NbPtSe2Te2 (space group P-3m1) / HSE06 / calculated band gap 0.0 eV
NiNb5 (space group Cmmm, orthorhombic), uniaxial strain ∥ [001]: -1% / r2SCAN / calculated band gap 0.0 eV
CsRb2ReO4 (space group P-421m) / HSE06 / calculated band gap 3.3 eV
HgMgSeTe (space group Pmn21) / HSE06 / calculated band gap 1.0 eV
PtSeO4 (space group Cmcm) / LDA / calculated band gap 0.3 eV
Zr2Hf2S7Se (space group P3m1, trigonal) / r2SCAN+rVV10 / calculated band gap 0.8 eV
Cu2SiSe3 (space group Cc) / HSE06 / calculated band gap 1.4 eV
CsCl-type PdMn, -1% equibiaxial strain in (111) / WC (remark: not the ground state) / calculated band gap 0.0 eV; vs measured: unstrained PdMn (P4/mmm): band gap = 0 eV (metallic, no gap)